DFT results

Measurements on AlSb (zincblende, F-43m) find an electron affinity of 3.6 eV (300 K). SOGGA predicts that the (001) facet of aluminium antimonide (P42/mnm) (10.9 Å film) has an E_vac − E_CBM of 4.1 eV.